At the HSEsol level, a sheet of ScTeCl (+2% uniaxial strain along a shortest lattice vector, other dimensions held) shows an electron affinity of 4.63 eV.
According to r²SCAN, a free-standing 2D crystal of Al4Se3S has an ionization energy of 6.10 eV.
At the PBEsol level, trigonal Ir-Co-Ni compound IrCo2Ni [#156] shows a magnetic moment of 1.05 μB per atom.
At the PBE level, a free-standing 2D crystal of MoTe2 (molybdenum telluride) shows an ionization energy of 4.88 eV.
According to PET-OMat-S (machine-learned potential), tetragonal Co-Cu-In-Al compound CoCuInAl [#99] has a shear modulus (Hill average) of 47.95 GPa, a Young's modulus (Hill average) of 126.0 GPa, an elastic constant C11 of 153.6 GPa, an elastic constant C12 of 102.3 GPa, an elastic constant C13 of 84.88 GPa and an elastic constant C33 of 164.4 GPa.
At the r²SCAN level, orthorhombic CoAgSi2 (cobalt silver silicide) [#31] shows a density of states within about 0.2 eV of the Fermi level of 0.372 states/eV per atom.
According to PET-MAD-S 1.6 (machine-learned potential), tetragonal BaSrRuO4 (barium strontium ruthenium oxide) [#107] (under biaxial strain of +1% in the (001) plane) has an energy relative to the unstrained cell of 2.451 meV/atom and a mean in-plane stress, positive in tension of 2.721 GPa.
According to PBEsol, HfZrTiN3 [C2/m] has a volume of 10.9 Å³ per atom.
According to MACE-MPA-0 (machine-learned potential), ZrTiCrN3 [P3m1] (remark: not the ground state; without LO-TO splitting) has a highest zone-center phonon of 483 cm⁻¹.
At the PBE level, alabandite (MnS) ((001) in-plane biaxial strain of +2.4%, no out-of-plane cell relaxation) (remark: not the ground state) shows a calculated band gap of 0.00 eV.
At the r²SCAN level, monoclinic IrTe2 (iridium telluride) [#12] ((001) in-plane biaxial strain of +2%, no out-of-plane cell relaxation) shows a mean distance to the nearest neighbour of 2.677 Å, a shortest distance from Te to its first shell of neighbours of 2.659 Å and a longest distance from Te to its first shell of neighbours of 3.010 Å.
According to PBE0, Ge2BiSbSe5 [R3m] (remark: doubtful: the step to a band edge, which was taken from another method's bands, may not hold here) has a calculated smallest direct gap of 0.523 eV.
According to r²SCAN, zincblende AlP [#216] (under biaxial strain of -1% in the (001) plane) has a calculated band gap of 1.83 eV. In the lab, unstrained AlP (F-43m) shows a band gap of 2.52 eV (0 K, indirect).
At the PBEsol level, a free-standing 2D crystal of GeSnSe4 shows a formation energy of -0.22 eV per atom.
According to PBEsol, monoclinic SnGe3O8 [#3] (+1% uniaxial deformation along [001]) has a lattice constant a of 4.427 Å, a lattice constant b of 5.431 Å, a lattice constant c of 4.961 Å, a density of 6.470 g/cm³, a mean distance to the nearest neighbour of 1.890 Å and a shortest distance from O to its first shell of neighbours of 1.860 Å.
According to r²SCAN, monoclinic Sn4Ge2Se3Te3 [#10] (at 2 gigapascals) has a lattice constant a of 7.336 Å, a lattice constant b of 4.238 Å, a lattice constant c of 10.43 Å, a density of 6.349 g/cm³, a mean distance to the nearest neighbour of 2.974 Å and a shortest distance from Te to its first shell of neighbours of 2.902 Å.
At the LDA level, hexagonal Hf-Cr compound HfCr [#187] shows a density of states within about 0.2 eV of the Fermi level of 1.109 states/eV per atom, a mean Fermi velocity of 2.835 10⁵ m/s, a spin polarisation near the Fermi level of 5.19 % and a largest spin moment on one atom of 1.824 μB.
According to revPBE, ZnAl2O4 spinel has a lowest optical phonon at the zone centre (negative if imaginary) of 181.5 cm⁻¹.
At the PBE level, tetragonal HgBa2Ca2Pd3O8 [#123] shows a density of states within about 0.4 eV of the Fermi level of 0.232 states/eV per atom.
At the PBE level, cubic YS (yttrium sulfide) [#225] (in the ScS lattice) shows a mean distance to the nearest neighbour of 2.611 Å and a mean distance from the Y site to its 6 nearest neighbours of 2.611 Å.
At the GFN1-xTB (tight binding) level, 8H-SiC [#186] (under biaxial strain of -1.5% in the (10-10) plane) shows an electron effective mass of 0.54 electron masses. When unstrained SiC (α, P63mc) is measured, the electron mass is 0.6 m_e (averaged effective mass).
At the LDA level, Nb shows a bulk modulus of 196 GPa. When it is measured, the bulk modulus is 170.3 GPa (bcc, polycrystal, 298 K).
According to PET-OMat-S (machine-learned potential), rhombohedral ZrWSiN [#160] has a lowest optical phonon at the zone centre (negative if imaginary) of 115.8 cm⁻¹.
At the rev-vdW-DF2 level, rhombohedral GeSi3C6 [#160] (at 1 gigapascals) shows a change in volume of -0.881 %.